Computed values

compound & functional & remark & W$_{sep}$ [J m⁻²] & work of adhesion (capped at twice the metal surface energy) [J m⁻²] & contact angle θ [degrees] & observed \\
\hline
Al(001) on SiC(11−20) (4H structure) & r2SCAN+rVV10 & this method failed its lab check & 2.51 & 2.39 & 0 & Al on SiC: work of adhesion 1.45 J/m² (1373 K, liquid metal) \\